Calculated properties

1. gas-phase protolysis Pt(CH3)3Cp + CH3C(O)OH → Pt(CH3C(O)O)(CH3)2Cp + CH4: PBE0-D3(BJ)//ωB97X-D3(BJ) (remark: the same calculation in ωB97M-V missed its lab check on activation energies) H(TS) − H(separated reactants) at 298 K on the singlet (S = 0) surface 109.5 kJ mol⁻¹
2. bimolecular gas-phase exchange PtF$_6$ + Ga(CH$_3$)$_3$ → Pt(CH$_3$)F$_5$ + Ga(CH$_3$)$_2$F: r²SCAN-D4//ωB97X-D3(BJ) (remark: not checked against measurements; a far lower saddle may exist; strong spin-orbit coupling is left out) TS enthalpy relative to isolated reactants (triplet surface, T = 298 K) -178.0 kJ mol⁻¹
3. gas-phase abstraction Rh(EtCp)(chd) + H → Rh(cyclo[CH2CHCHCHCHCH])(EtCp) + H2, chd: 1,3-cyclohexadiene: ωB97M-V//ωB97X-D3(BJ) (remark: this method missed its lab check on activation energies) enthalpy barrier at 298 K with respect to the free reactants on the doublet potential energy surface 11.1 kJ mol⁻¹
4. gas-phase conversion of GeH$_3$I to GeH$_2$I$_2$ via protonolysis by HI with release of H$_2$: PW6B95-D3(BJ)//ωB97X-D3(BJ) (remark: the same calculation in ωB97M-V missed its lab check on activation energies) H(TS) − H(separated reactants) at 298 K on the singlet (S = 0) surface 138.3 kJ mol⁻¹
5. the gas-phase protolysis Pt(CH3)(OH)(CO)2 + H2O → Pt(OH)2(CO)2 + CH4: PBE0-D3(BJ)//ωB97X-D3(BJ) (remark: the same calculation in ωB97M-V missed its lab check on activation energies) H(TS) − H(separated reactants) at 298 K on the singlet (S = 0) surface 195.3 kJ mol⁻¹
6. SiHI$_2$ + NH$_3$ abstraction channel of the gas-phase SiH$_2$I$_2$ + NH$_2$ reaction: PBE0-D3(BJ)//ωB97X-D3(BJ) (remark: the same calculation in ωB97M-V missed its lab check on activation energies) enthalpy barrier at 298 K with respect to the free reactants on the doublet potential energy surface -7.1 kJ mol⁻¹
7. gas-phase conversion of SiHCl$_2$F to SiCl$_2$F$_2$ via protonolysis by HF with release of H$_2$: ωB97M-V//ωB97X-D3(BJ) (remark: this method missed its lab check on activation energies) H(TS) − H(separated reactants) at 298 K on the singlet (S = 0) surface 127.4 kJ mol⁻¹
8. the gas-phase silylation MoF5 + SiH2Cl2 → Mo(SiHCl2)F4 + HF: PW6B95-D3(BJ)//ωB97X-D3(BJ) (remark: not checked against measurements) enthalpy barrier at 298 K with respect to the free reactants on the doublet potential energy surface 136.1 kJ mol⁻¹
9. gas-phase reaction Ru(acac)2(CO) + C6H5OH → RuH(OC6H5)(acac)2(CO), second reactant: a molecular model of a phenolic hydroxyl; surface modeled: an oxidised carbon mask, or a resist; acac: acetylacetonate: PBE0-D3(BJ)//ωB97X-D3(BJ) (remark: not checked against measurements; the saddle lies below the product) H(TS) − H(separated reactants) at 298 K on the singlet (S = 0) surface 114.2 kJ mol⁻¹
10. gas-phase abstraction by CH$_3$ from the ruthenium complex Ru(cymene)(chd), yielding Ru(cyclo[C(C(CH$_3$)$_2$)CHCHC(CH$_3$)CHCH])(chd) and CH$_4$, chd: 1,3-cyclohexadiene, cymene: p-cymene: PBE0-D3(BJ)//ωB97X-D3(BJ) (remark: the same calculation in ωB97M-V missed its lab check on activation energies) enthalpy barrier at 298 K with respect to the free reactants on the doublet potential energy surface 15.4 kJ mol⁻¹
11. the gas-phase protolysis TiI4 + CH3C(O)OH → Ti(CH3C(O)O)I3 + HI: r²SCAN-D4//ωB97X-D3(BJ) (remark: the same calculation in ωB97M-V missed its lab check on activation energies) H(TS) − H(separated reactants) at 298 K on the singlet (S = 0) surface 14.2 kJ mol⁻¹
12. the gas-phase reaction MoO2Br2 + Si(NH2)4 → MoO2(NH2)Br + SiBr(NH2)3, second reactant: a molecular model of an amino group; surface modeled: silicon nitride: PBE0-D3(BJ)//ωB97X-D3(BJ) (ωB97X-V for some structures) (remark: not checked against measurements; the saddle lies below the separated products; another of the model's groups binds in the highest saddle, which may lie too low; a lower saddle may exist) H(TS) − H(separated reactants) at 298 K on the singlet (S = 0) surface -11.6 kJ mol⁻¹